r2SCAN+rVV10 predicts that Ba2HfZrO6 (space group Fm-3m) has a calculated maximum bandgap in the neighbourhood of the Fermi energy of 3.917 eV and a calculated energy gap between occupied and unoccupied states of 3.917 eV. GGA-PBEsol predicts that a Sn-for-Sb substitution in In3P2Sb (space group #156) (1 out of 4) has a cell parameter a of 4.270 Å, a c lattice constant of 10.72 Å, a mean dopant–neighbour distance over the 4 closest atoms of 2.748 Å and a volume change per atom of -0.407 %.